First-principles data

compound  functional  remark  edge-diffusion jump rate per path along the base of the step at 25 °C [s⁻¹]  edge-diffusion jump rate per path along the base of the step at 100 °C [s⁻¹]  edge-diffusion jump rate per path along the base of the step at 250 °C [s⁻¹]  edge-diffusion jump rate per path along the base of the step at 400 °C [s⁻¹]
a single Ir adatom at a close-packed step of W(110)  transition-state theory on PBEsol with r2SCAN+rVV10's prefactor  the same calculation in r2SCAN+rVV10 missed its lab check on barriers  1.9  500  290000  9.8e+06